DFT results

Within r2SCAN, Pd5Sn (space group Cmmm) is found to have a formation energy of -0.35 eV/atom.
orthorhombic VNi2Bi (space group #63) was studied in r2SCAN, where its net magnetic moment equals 0.00 μB/atom.
Within r2SCAN, BeSiN2 (space group Pmc21) is found to have a density of 3.26 g/cm³, an energy above competing phases of -139 meV/atom and a cohesive energy of 5.91 eV/atom. As measured, BeSiN2 (wurtzite, P63mc) has a density of 3.12 g/cm³ (pycnometric).
Within r2SCAN, hexagonal Co5Ni2Sn6Sb (space group #191) is found to have a density of 8.76 g/cm³, an energy above competing phases of 74 meV/atom, a cohesive energy of 3.93 eV/atom and a states at Fermi level of 0.41 per eV per atom.
Within r2SCAN, IrPd2Sb2Te (space group Pnma) is found to have a density of 10.37 g/cm³, a cohesive energy of 4.11 eV/atom and a states at Fermi level of 0.328 per eV per atom.
Within r2SCAN, Th2SnO5 (space group P21/m) is found to have a calculated least direct gap of 2.25 eV.
monoclinic Cu4Be (space group #11) was studied in r2SCAN, where its density equals 8.09 g/cm³, its energy above competing phases equals 34 meV/atom and its states at Fermi level equals 0.29 per eV per atom.
monoclinic AgBe6Au11O24 (space group #12) was studied in r2SCAN+rVV10, where its density equals 8.91 g/cm³, its energy above competing phases equals 14 meV/atom and its cohesive energy equals 4.25 eV/atom.
Within r2SCAN, the (21-1) face of monoclinic YAg4SnSb2Te8 (space group #12) is found to have a surface energy of 0.31 J/m2.
Within r2SCAN+rVV10, tetragonal Ta7InTe2 (space group #123) is found to have a bulk modulus of 86 GPa.
Within r2SCAN, orthorhombic Pr2SiO4Te is found to have a density of 6.34 g/cm³ and an energy above competing phases of -37 meV/atom. In experiments on Pr2SiO4Te (α, orthorhombic), the density is 6.449 g/cm³ (single crystal, calculated from X-ray cell).
Within r2SCAN, BeCo2O4 (space group Fd-3m) is found to have a formation energy of -1.79 eV/atom.
Within r2SCAN, hexagonal Sc2TaAlC2 (space group #194) is found to have a formation energy of -0.72 eV/atom.
Fe2Pt3Al (space group C2/m) was studied in r2SCAN, where its net magnetic moment equals 1.16 μB/atom.
A neutral Zn-site vacancy in orthorhombic Zn3OH2(OH)2 (space group #44) was studied in r2SCAN, where its change of the net moment by a vacancy equals 0.00 μB.
Within r2SCAN, the (22-1) face of monoclinic Cs3TiS3 (space group #12) (remark: perhaps lowered by a distortion) is found to have a surface energy of 0.24 J/m2.
The (001) face of monoclinic Tl2Mg12Cd4InAlSe18 (space group #6) was studied in r2SCAN, where its surface energy equals 0.20 J/m2.
orthorhombic MgSe (space group #36) was studied in HSE06, where its calculated band gap equals 3.00 eV. Experimentally, MgSe (zincblende, F-43m) has a band gap of 4.0 eV.
Within r2SCAN, K2NaSrCaY3Mn4O16 (space group P21/m) is found to have a density of 4.71 g/cm³ and a cohesive energy of 5.45 eV/atom.
TlBi2 (space group P6/mmm) was studied in r2SCAN+rVV10, where its net magnetic moment equals 0.00 μB/atom.
BaNb2O4 (space group Pbcm) was studied in r2SCAN, where its net magnetic moment equals 0.00 μB/atom.
rhombohedral Na2CaAu3As3 (space group #167) was studied in r2SCAN, where its volume equals 22.6 Å³/atom.
TlAg2Zn2(AsO4)3 (space group C2/c) was studied in r2SCAN, where its bulk modulus equals 112 GPa.
Within HSE06, Li8Sr3Ca3Si4N12 (space group P2) is found to have a calculated least direct gap of 3.44 eV and a calculated band gap with spin-orbit coupling of 3.44 eV.
Within HSE06, cubic Mg6SnO8 (space group #212) is found to have a volume of 10.2 Å³/atom.
hexagonal BiAl2O3F3 (space group #185) was studied in r2SCAN+D4, where its formation energy equals -3.06 eV/atom.
orthorhombic Pa2SnO6 (space group #63) was studied in r2SCAN, where its formation energy equals -3.25 eV/atom.
Within r2SCAN, orthorhombic NbWB (space group #69) is found to have a net magnetic moment of 0.00 μB/atom.
Within r2SCAN+rVV10, orthorhombic CsRbHf4Zr4N10 (space group #51) is found to have a density of 8.70 g/cm³, an energy above competing phases of 102 meV/atom, a cohesive energy of 6.69 eV/atom and a states at Fermi level of 0.17 per eV per atom.
hexagonal YSc2In3Se6 (space group #193) was studied in r2SCAN+rVV10, where its density equals 5.33 g/cm³, its energy above competing phases equals 37 meV/atom and its cohesive energy equals 4.48 eV/atom.
LaBe3CoAlO7 (space group P31c) was studied in r2SCAN+U, where its bulk modulus equals 159 GPa.
The (010) surface of NdVO4 (space group P21/c) was studied in r2SCAN, where its surface energy equals 0.66 J/m2.